Simulation summary

BaAg₂SiS₃Se [P2₁]; rSCAN (remark: doubtful: it includes the strain energy of another functional's geometry); energy relative to the Cm order 0.036 meV/atom
Li₂HgSiSe₃Te [P1], P1 order with 50% unlike pairs; r2SCANh (remark: doubtful: it includes the strain energy of another functional's geometry); energy relative to the Cm order 6.736 meV/atom